Computed values

With DFT-r2SCAN, we obtain for a F substitutional on O in wurtzite beryllium oxide (remark: may be far off, from a poor partition) a Bader charge of the F atom in charge state +1 of -0.94 e and a Bader charge of the F atom in charge state -1 of -1.01 e.

With DFT-r2SCAN, we obtain for a F substitutional on Ge in GeSi₃ (space group P4̄m2) (atomically ordered alloy) (remark: may be far off, from a poor partition) a Bader charge of the F atom in charge state +1 of -0.93 e and a Bader charge of the F atom in charge state 0 of -0.93 e.

With DFT-PBEsol, we obtain for interstitial F in a stack of amorphous SiO2 between Ru(0001) electrodes with 1.1 more O per nm² (3.5 Å inside the electrode from interface 2, 10.5×10¹³ per cm²) (remark: one site in one model) a QTAIM atomic charge of F of -0.67 e.

With DFT-r2SCAN, we obtain for the F interstitial in zinc-blende boron phosphide a Bader charge of the F atom in charge state +1 of -0.90 e, a Bader charge of the F atom in charge state 0 of -0.88 e and a Bader charge of the F atom in charge state -1 of -0.83 e.

With DFT-r2SCAN, we obtain for the F interstitial in rhombohedral BTO (space group R3m) a Bader charge of the F atom in charge state +1 of -0.81 e and a Bader charge of the F atom in charge state -1 of -0.78 e.